crystal; symmetry; method; energy offset between the first and second valence bands [eV]
Sc(ClO4)2(OH)·H2O; P2_1/c; r²SCAN+rVV10; 0.00
Y2CBr2; R-3m; r²SCAN+rVV10; 0.00
C6H20Br2N2O2; P-1; r²SCAN+rVV10; 0.08
Tm5B2O6F9; C2/c; r2SCAN meta-GGA; 0.00
BiNa5Te4; Immm; r²SCAN+rVV10; 0.52
C13H15Cl2NO3Ru; P-1; r²SCAN+rVV10; 0.01
GaCa3P3; Cmce; r2SCAN meta-GGA; 0.01
Hg2Mg3Se5; I-4m2; r²SCAN+rVV10; 0.00